Simulation summary

r2SCAN gives low-density amorphous InGaZnO<sub>4</sub> (mass density 5.53 g/cm³) containing an H_i defect (defect charge -1, Ga–H bond of 1.53 Å, H to nearest O 2.35 Å) (remark: a learned potential made the glass; this method's wavenumbers just missed their lab check) a largest harmonic wavenumber of the hydrogen vibrations of 2060 cm⁻¹ and a H Bader charge of -0.38 e.